Calculated properties

With r2SCAN+rVV10, we obtain for one He atom in vitreous SiO<sub>2</sub> (at one cell's bottleneck, in a ring of 9 Si and 9 O atoms, centred 2.63 Å from the nearest atom of the undisturbed glass, closest contact He to O 2.66 Å) (remark: not checked against measurements; a learned potential made the glass) a barrier to permeation (highest point of the easiest path through the glass, relative to the free gas) of 0.01 eV, a barrier to diffusion (highest point of the easiest path through the glass, relative to the lowest site) of 0.05 eV and a zero-point correction to the barrier to permeation of 0.02 eV.